At the rVV10 level, C18H10Cl2O2Te2 in P21/c (remark: without LO-TO splitting) shows a top zone-centre optical mode of 3117 cm^-1. At the PBEsol+U+SOC level, C<sub>4</sub>H<sub>12</sub>CuN<sub>2</sub>O<sub>4</sub> in P2<sub>1</sub>/c (at 0.5 GPa) shows a largest local spin magnetic moment μ<sub>spin</sub> of 0.637 μB and a largest orbital moment magnitude on any atom of 0.040 μB. According to r2SCAN, ZrSi4C5 in R3m has a density of 3.812 g/cm3, an average nearest-neighbor distance of 1.915 Å, a lattice parameter a of 3.170 Å, a c-axis lattice parameter of 39.59 Å and a ⟨d⟩ from the Zr site to its 4 NNs of 2.121 Å. At the r2SCAN level, AgCu<sub>3</sub> in Pmmn shows a density of 9.562 g/cm3, an average nearest-neighbor distance of 2.530 Å, a lattice parameter a of 2.784 Å, a lattice parameter b of 2.794 Å, a c-axis lattice parameter of 13.33 Å and a ⟨d⟩ from the Cu site to its 12 NNs of 2.604 Å. At the rVV10 level, TiV<sub>2</sub>SnS<sub>8</sub> in P2/m shows a net magnetic moment μ of 0.2 Bohr magnetons per atom. At the PBEsol level, CsSn<sub>2</sub>Br<sub>5</sub> in I4/mcm (+3% strain along [110], no Poisson relaxation) shows a ΔE vs. the undeformed cell of 2.918 meV/atom and a uniaxial stress (tension positive) of 0.946 GPa. According to r²SCAN+D4, C<sub>6</sub>H<sub>13</sub>ClN<sub>2</sub> in Cmc2<sub>1</sub> (at 2 GPa) has an electron effective mass of 1.10 mₑ. At the r²SCAN+rVV10 level, W<sub>2</sub>MoCo<sub>3</sub> in Pmm2 (at 3 GPa) shows a D(E) averaged from about 0.2 eV below to about 0.2 eV above E<sub>F</sub> of 1.058 states/eV per atom.